{"formula": "CaKRbH₄", "sg": "I4mm, #107", "xc": "GGA-PBEsol", "remark": "doubtful", "hole effective mass (harmonic mean over directions) [m₀]": 1.896}